At the HSE06 hybrid DFT level, IrCo (space group Pm-3m) (on the lattice of IrAl) shows a calculated band gap of 0.00 eV.